* gadolinium oxide (R-3c): GGA-PBE ρ 7.74 g cm⁻³, ΔE vs. competing phases 52 meV atom⁻¹, E_coh per atom 6.76 eV/atom; vs measured: Gd2O3 (cubic, Ia-3): density = 7.41 g/cm³
* RuWBr6 (P-31m): r2SCAN+U+rVV10 (remark: the magnetic order is undecided) maximum local moment m_max 1.75 Bohr magnetons, saturation magnetisation μ_0M_s 0.11 T, absolute spin polarisation at the Fermi level 100 %, energy of the lowest non-ferromagnetic order relative to the ferromagnetic state 3 meV per magnetic atom
* YMo(BO3)2 (R-3): r2SCAN+U magnetic moment per atom 0.00 μB/atom
* Os9Cu (P-6m2): GGA-PBE modulus of rigidity 198 GPa, Young's modulus E 500 GPa